With MACE-MPA-0 (machine-learned potential), we obtain for orthorhombic ordered Sn0.75Si0.25O2 (space group Cmmm, #65) a ΔE relative to the Immm configuration of -15.39 meV per atom.
With rigid-ion Morse (force field), we obtain for orthorhombic TiSnSi2O8 (space group Imm2, #44) a ΔE relative to the Immm configuration of 18.54 meV per atom.
With PW91, we obtain for orthorhombic TiV3O8 (space group Pmmm, #47) (remark: doubtful: it includes the strain energy of another functional's geometry) a ΔE relative to the Immm configuration of 2.458 meV per atom.
Calculations on ZrTa2C3 (space group C2/m) with MACE-MPA-0 (machine-learned potential) yield a ΔE relative to the Immm configuration of -16.08 meV per atom.
Calculations on GeSi3O8 (space group Pmmm) with DFT-r2SCAN (remark: doubtful: it includes the strain energy of another functional's geometry) yield a ΔE relative to the Immm configuration of 8.001 meV per atom.
Calculations on Sn3GeO8 (space group Pmm2) with DFT-PBE yield a ΔE relative to the Immm configuration of 6.747 meV per atom.
With DFT-PBE, we obtain for monoclinic Cd2HgF6 (space group C2/m, #12) (remark: doubtful: it includes the strain energy of another functional's geometry) a ΔE relative to the Immm configuration of 0.006 meV per atom.
Calculations on orthorhombic SnGeSi2O8 (space group Pmmm, #47) with DFT-PBEsol yield a ΔE relative to the Immm configuration of 14.15 meV per atom.
Calculations on Ti2VCN2 (space group C2/m) (C2/m order) with DFT-r2SCAN (remark: doubtful: it includes the strain energy of another functional's geometry) yield a ΔE relative to the Immm configuration of -5.057 meV per atom.